Simulation summary

Pd₂Ni (space group I4/mmm), magnetic ordering: ferromagnetic / DFT-HSE06 / calculated band-gap energy 0.0 eV